{"compound": "WSnCu6Se4S4", "space_group": "Imm2", "system": "(010) biaxial strain, ε_∥ = +2.4%, ε_⊥ = 0", "method": "PBEsol", "remark": "without LO-TO splitting", "highest-frequency Γ mode without LO–TO splitting [cm^-1]": 425}
{"compound": "Pd2LaMgGe2", "space_group": "P-3m1", "method": "PBEsol", "remark": "without LO-TO splitting", "highest-frequency Γ mode without LO–TO splitting [cm^-1]": 273}
{"compound": "CdSbCl", "space_group": "P2_1/m", "method": "PET-OMAD-S+D3(BJ) (machine-learned potential)", "remark": "doubtful: this method may have relaxed the cell to another structure than the given one; without LO-TO splitting", "highest-frequency Γ mode without LO–TO splitting [cm^-1]": 219}
{"compound": "NbScPb2O6", "space_group": "R-3", "method": "vdW-DF3-opt2", "remark": "without LO-TO splitting", "highest-frequency Γ mode without LO–TO splitting [cm^-1]": 780}
{"compound": "SnCuHf", "space_group": "P4/nmm", "method": "SevenNet-l3i5 (machine-learned potential)", "remark": "doubtful: it relaxed to a cell whose proportions differ from the given one's by over 8%; without LO-TO splitting", "highest-frequency Γ mode without LO–TO splitting [cm^-1]": 192}
{"compound": "Pb4Cr", "space_group": "Im-3m", "method": "MACE-MPA-0 (machine-learned potential)", "remark": "not the ground state; without LO-TO splitting", "highest-frequency Γ mode without LO–TO splitting [cm^-1]": 150}
{"compound": "TaAsO", "space_group": "P2_1/c", "method": "SevenNet-0 (machine-learned potential)", "remark": "doubtful: it relaxed to a cell whose proportions differ from the given one's by over 8%; without LO-TO splitting", "highest-frequency Γ mode without LO–TO splitting [cm^-1]": 512}
{"compound": "NbS", "space_group": "Pm-3m", "method": "SevenNet-0 (machine-learned potential)", "remark": "without LO-TO splitting", "highest-frequency Γ mode without LO–TO splitting [cm^-1]": 133}